In₃Al₂P₂Sb₃ (R3m), under biaxial strain of -1.5% in the (0001) plane; GGA-PBEsol; E_strained − E_unstrained 4.678 meV/atom; mean in-plane normal stress in the tension-positive convention -1.784 GPa
In2BN2P (Imm2); GGA-PBEsol; Hill-averaged shear modulus G_H 64.82 GPa; VRH Young's modulus 168.0 GPa; Poisson's ratio (Hill) 0.296; polycrystalline longitudinal sound velocity 6.168 km s⁻¹; polycrystalline shear wave velocity 3.320 km s⁻¹; θ_D^el 456.9 K
InAl₂B₂As₅ (R3m), shear strain of +3.38% between the [11-20] and [0001] directions; r²SCAN; E_strained − E_unstrained 3.035 meV/atom; tangential stress 1.422 GPa
W₆RhNi (Pm-3); MS-B86bl; volume 15 Å3/atom